DFT results

We ran rev-vdW-DF2 on GeSi3O8 (P2/m) (-3.6% uniaxial strain along [100]) and found that its strain energy is 9.741 meV/atom and its uniaxial stress (+ tensile, − compressive) is -10.22 GPa. We ran GFN1-xTB (tight binding) on ordered AlP₀.₅As₀.₅ (R3̄m, No. 166) ((0001) in-plane biaxial strain of +2%) and found that its strain energy is 5.534 meV/atom and its half-trace of the in-plane stress tensor (compression negative) is 2.607 GPa. When CsK₂ (P6₃/mmc, No. 194) ((0001) in-plane biaxial strain of -3%) is calculated with LDA (remark: doubtful), the strain energy is 5.202 meV/atom. We ran LDA on SbI₃ (P6₃, No. 173) ([112̄0] axis strained uniaxially by -3.6%) (remark: doubtful) and found that its strain energy is 4.608 meV/atom and its uniaxial stress (+ tensile, − compressive) is -1.077 GPa. We ran AM05+U on ordered Zr₀.₅Ti₀.₅O₂ (Cmmm, No. 65) ([100]–[010] shear strain: +1.5%) and found that its strain energy is 0.343 meV/atom and its shear component of the stress tensor is 0.632 GPa. When YSc₂AlN₄ (I4/mmm, No. 139) ([001] axis strained uniaxially by -2.4%) is calculated with PET-MAD-S 1.6 (machine-learned potential), the strain energy is 9.129 meV/atom and the uniaxial stress (+ tensile, − compressive) is -10.82 GPa. We ran PET-OMat-S+D3(BJ) (machine-learned potential) on Ga₅AlN₆ (P3m1, No. 156) ((0001) in-plane biaxial strain of -1.5%) and found that its strain energy is 6.953 meV/atom and its half-trace of the in-plane stress tensor (compression negative) is -6.782 GPa. When Al₂S₃ (R3̄c, No. 167) ((0001) in-plane biaxial strain of -3%) is calculated with PBE, the strain energy is 22.16 meV/atom and the half-trace of the in-plane stress tensor (compression negative) is -6.975 GPa. We ran PBEsol on ordered Cd₀.₅Zn₀.₅O (P4̄m2, No. 115) (ε = +1.5% along [100], all other strain components zero) and found that its strain energy is 1.467 meV/atom and its uniaxial stress (+ tensile, − compressive) is 2.510 GPa. We ran GFN1-xTB (tight binding) on HfTi3O8 (P-4m2) (+2.25% shear strain between [110] and [001]) (remark: doubtful: the cells may differ in a second way, such as a distortion that only some of them made, so their differences needn't come from the stated change) and found that its strain energy is -6.819 meV/atom. We ran PET-OMat-S (machine-learned potential) on wolframite-type NiWO₄ ([001] axis strained uniaxially by -1.2%) and found that its strain energy is 1.118 meV/atom and its uniaxial stress (+ tensile, − compressive) is -2.666 GPa. When β-SiC ((001) in-plane biaxial strain of +0.5%) is calculated with Tersoff (force field), the strain energy is 0.765 meV/atom and the half-trace of the in-plane stress tensor (compression negative) is 2.414 GPa. When AuSn₈Sb (C222, No. 21) ((001) in-plane biaxial strain of +1.5%) is calculated with PET-OMAD-S (machine-learned potential), the strain energy is 2.004 meV/atom and the half-trace of the in-plane stress tensor (compression negative) is 0.761 GPa. We ran CHGNet 0.3.0 (machine-learned potential) on ScGa₂AlO₆ (R3, No. 146) ((0001) in-plane biaxial strain of -1%) and found that its strain energy is 2.375 meV/atom and its half-trace of the in-plane stress tensor (compression negative) is -3.860 GPa. When WMo₅N₆ (C2/m, No. 12) ([010] axis strained uniaxially by -2%) is calculated with PET-OMAD-S (machine-learned potential), the strain energy is 5.298 meV/atom and the uniaxial stress (+ tensile, − compressive) is -8.935 GPa. When RuIrGeSi (P4mm, No. 99) ((001) in-plane biaxial strain of +1%) is calculated with SevenNet-l3i5 (machine-learned potential), the strain energy is 2.061 meV/atom and the half-trace of the in-plane stress tensor (compression negative) is 2.356 GPa.